Calculated properties

According to PET-MAD (a learned potential), B hopping along Si²⁺-N(for O)-Ge(for Si⁴⁺) at a Si(001)/SiO2 interface, model B (across 26: Si-O-Si 153°) at +7.5% strain has a site energy difference (final site minus initial site) of -0.261 eV and a migration barrier of 1.85 eV.
According to DFT-r2SCAN, a (11-22) grain boundary in Ru with interstitial C at site 2 has an energy of segregation per defect of -0.111 eV, a grain boundary energy (GBE) of 0.71 J/m^2, a grain boundary expansion of 0.346 angstrom and a resistance-area product of 0.6169 fΩ m².
At the PET-MAD (a learned potential) level, B hopping along Si⁰-Si³⁺-NH(for O) at a Si(110)/SiO2 interface, model E (entry 1: Si-Si 2.34 Å, Si-O-Si 115°) at -3.0% strain with charge +1 shows a site energy difference (final site minus initial site) of -0.545 eV and a migration barrier of 0.853 eV.
According to r²SCAN (CP2K, on a learned potential's structure), Mo Σ3(112) GB + O_i (site 2, 3× cell) has a resistance-area product of 0.8222 fΩ m².
At the a tunnelling model on r²SCAN (VASP, relaxed) level, wide sample 3 of the S-doped a-Ti0.50(Si,Ge)0.50/Si0.5Ge0.5 junction (dopant in place of Ge at film site 8, 4 Ti + 2 Ge coordination) shows a common logarithm of the specific contact resistance ρ_c in Ω·cm² of -8.98.
At the PET-MAD (a learned potential) level, Si migration along the Si⁰–Si²⁺–O path at the Si(111)/SiO2 interface (model A, entry 9, Si–Si = 2.35 Å, ∠Si–O–Si = 130°) shows a formation energy referenced to the atom in crystalline Si of 3.19 eV and a site energy difference (final site minus initial site) of -0.178 eV.
According to PET-MAD (a learned potential), a Σ11(332) grain boundary in W with B at interstitial site 2, O at interstitial site 3 and Si at the most open substitutional site has an energy of segregation per defect of -2.11 eV, a grain boundary energy (GBE) of -1.96 J/m^2 and a grain boundary expansion of 1.17 angstrom.
According to PET-MAD (a learned potential, unrelaxed), Sn replacing Si in atomic layer 4 of the interface between amorphous Ti0.50(Si,Ge)0.50 and Si0.5Ge0.5 (site 1, coordinated to 2 Ge and 2 Si, wide sample 1) has a bulk-to-site segregation energy of -0.0508 eV.
According to DFT-r2SCAN, sample 3 of the contact of amorphous Ti0.33Si0.67 on silicon with Si replaced by P at plane 4, site 1 (4 Si neighbours) has a ΔV on dopant incorporation of -1.77 Å^3, an energy left over after taking out the dopant atom of 0.00051 eV and a magnitude of the residual volume change ΔV_res after dopant removal of 0.37 Å^3.
At the PET-MAD (a learned potential) level, a Σ11(332) grain boundary in Cu with its roomy atom taken out shows an energy of segregation per defect of -0.0600 eV, a grain boundary energy (GBE) of 1.37 J/m^2 and a grain boundary expansion of 0.594 angstrom.
According to PET-MAD (a learned potential, unrelaxed), the As-doped a-Ti0.50(Si,Ge)0.50 contact on Si0.5Ge0.5 (sample 17, dopant on Ge site 1 in the film, coordination 3 Ge + 1 Si) has a bulk-to-site segregation energy of -0.332 eV.